First-principles data

LDA gives neutral Ga$_{In}$ (next to 1 Ga, 2 Se and 1 Te) in a sheet of Ga4 In2 Se1 Te5 (36-atom cell) (remark: doubtful) a VBM depth below vacuum of 5.31 eV.

r2SCAN predicts that neutral In$_{i}$ in Au2 In1 Ti3 [P4/mmm] (24-atom cell) has a density of states within about 0.4 eV of the Fermi energy of 0.648 states/eV per atom, a spin polarisation in the vicinity of the Fermi level of 11.40 % and a maximum atom-resolved spin moment of 0.846 μB.

HSEsol predicts that Sb$_{Bi}$ (8-fold site) in Bi2 Ca1 Cu1 [P4/nmm] (1 in 16) (remark: doubtful) has a density of states within about 0.4 eV of the Fermi energy of 0.364 states/eV per atom.

PBEsol predicts that Nb1 Ru2 Zr1 [P4/mmm] has a density of states within about 0.4 eV of the Fermi energy of 0.966 states/eV per atom.

PBEsol gives Zr8N3O2 [C2/m] a θ$_{D}$ from the mean sound velocity of 528.8 K.

PBEsol predicts that the (11$\bar{2}$0) facet of C2 Zr3 [R$\bar{3}$m] (9.9 Å film) has a density of states within about 0.2 eV of the Fermi energy of 0.655 states/eV per atom.

HSE06 gives Cr2CoGaO6 [R3] (remark: doubtful) a computed largest spacing between adjacent energy levels near the Fermi level of 2.790 eV.

PBEsol predicts that Mn$_{Al}$ in double perovskite strontium aluminum tantalate (1 in 4) (remark: doubtful: the cell isn't fully relaxed) has a total spin moment m$_{s}$ of the cell of 1.997 μB and a maximum atom-resolved spin moment of 1.910 μB.

HSE06 gives Co1 Ir1 Ti6 [I4/mmm] a net magnetization of 0.16 μ_B/atom.

PET-MAD-S 1.6 (machine-learned potential) gives C2 N1 Ta3 [Ama2] a bulk elastic modulus of 287 GPa.

r2SCAN predicts that Cl$_{Se}$ (site 2 of 2) in Pb8 S3 Se4 Te1 [P4/mmm] (1 in 8) (remark: doubtful) has a substitution energy of -0.05 eV.

PET-OMat-S (machine-learned potential) predicts that neutral Co$_{Ag}$ in Ag1 Al2 Co1 [Fm$\bar{3}$m] (32-atom cell, from the pure elements) has a formation energy of -1.57 eV.

PBEsol gives the (010) facet of F1 In1 O3 Se1 [P2$_{1}$/m] (10.2 Å film) a VBM depth below vacuum of 7.05 eV.

optB88-vdW predicts that In2 Pt3 [P6$_{3}$/mmc] (remark: doubtful) has a density of states within about 0.4 eV of the Fermi energy of 0.226 states/eV per atom.

PET-OMat-S (machine-learned potential) predicts that the (10$\bar{1}$0) facet of Ca1 Cd1 Pb1 [P$\bar{6}$2m] (6.7 Å film) has a surface energy σ of 0.66 J/m^2.

PBEsol predicts that Li substituting for Te (site 3 of 5) in Ga7Te10 [R32] (1 in 20) has a substitution energy of 0.03 eV.

MACE-MPA-0 (machine-learned potential) gives As substituting for Ti in TiAu2 [I4/mmm] (1 in 9) a substitution energy of 2.27 eV.

LDA predicts that a (100) surface slab of Mg1 Sb1 Zr1 (about 11 Å thick (on the ordered crystal's own axes)) has a computed E$_{g}$ of 0.00 eV.

r2SCAN+D4 predicts that neutral V$_{Br}$ in Br1 H1 Na2 O1 [P2$_{1}$/m] (30-atom cell) has a total spin moment m$_{s}$ of the cell of 0.965 μB and a maximum atom-resolved spin moment of 0.018 μB.

LDA gives neutral V$_{Te}$ (site 2 of 3) in Pt1 S1 Te3 Ti1 [P3m1] (24-atom cell) a density of states within about 0.4 eV of the Fermi energy of 0.758 states/eV per atom, a total spin moment m$_{s}$ of the cell of 0.003 μB and a maximum atom-resolved spin moment of 0.002 μB.

PBEsol predicts that Mo4 N3 [Imm2] has a ΔE$_{f}$ of -0.55 eV atom⁻¹.

WC predicts that a neutral Al vacancy in In7Al [Fm-3m] (32-atom cell, Al-rich) (remark: doubtful: it includes the strain energy of another functional's geometry) has a formation energy of -0.25 eV.

r2SCAN+SOC predicts that Ga$_{Sb}$ in NiAs-type cobalt monoantimonide (1 in 16) has a density of states within about 0.4 eV of the Fermi energy of 0.685 states/eV per atom.

LDA gives the (110) facet of Li1 Se2 Tl1 [I$\bar{4}$2d] (6.3 Å film) (remark: doubtful: it includes the strain energy of another functional's geometry) a surface energy σ of 0.50 J/m^2.